DFT results

MgPdSi2Y (F222) / HISS / density of states within about 0.4 eV of the Fermi level 0.184 states/eV per atom / highest zone-centre vibration of the computed cell 496.8 cm⁻¹
Bi2MgZnZr2 (Imma) / GGA-PBEsol / density of states within about 0.4 eV of the Fermi level 0.448 states/eV per atom / shear modulus (Hill average) 32.79 GPa / Young's modulus (Hill average) 84.52 GPa / highest zone-centre vibration of the computed cell 260.4 cm⁻¹ / energy of mixing from MgZrBi and ZnZrBi in the P4/nmm structure 13.14 meV/atom / Poisson's ratio (Hill average) 0.289
GdLaO2 (C2/m) / AM05+U / density of states within about 0.4 eV of the Fermi level 0.381 states/eV per atom / spin polarisation near the Fermi level 5.88 % / largest spin moment on one atom 6.898 μB
Mo2S5Se3Ti2 (P3m1), +2.25% shear, axes [11-20] and [1-100] / rVV10 / density of states within about 0.4 eV of the Fermi level 0.306 states/eV per atom / energy relative to the unstrained cell 1.596 meV/atom / shear stress 1.151 GPa